Formula, Space group, Method, Shear modulus of elasticity [GPa], Young's modulus E [GPa]
ScCu4Zn8, I4/mmm, DFT (r2SCAN), 46, 122
Fe7O15Ti3, P-1, r²SCAN+U, 74, 196
BrGdO4W, P-1, r²SCAN+U, 20, 53
La4SnTe3, Pm-3m, r²SCAN+rVV10, 30, 77
Cl32Li24Mn3Pb, I4/mmm, r²SCAN+U, 19, 46
BaTaO2N, P4/mmm, DFT (r2SCAN), 137, 336
μ-Fe7W6, -, DFT (r2SCAN), 112, 286
Ag2CdS4Si, I-42m, DFT (r2SCAN), 17, 47
Re3Ta5, P4/mmm, r²SCAN+rVV10, 146, 372
Ru3Si2Y, P6/mmm, DFT (r2SCAN), 91, 236
AgMg2F5, Cmcm, DFT (r2SCAN), 30, 80
B4Bi2Cu5O14, P-1, DFT (r2SCAN), 33, 84
ScSn2, I41/amd, DFT (r2SCAN), 40, 100
cubic CdO2, Pa-3, DFT (r2SCAN), 39, 107
NbOsTa2, Fm-3m, DFT (r2SCAN), 109, 286
Pd4Cu5, I4/mmm, DFT (r2SCAN), 48, 130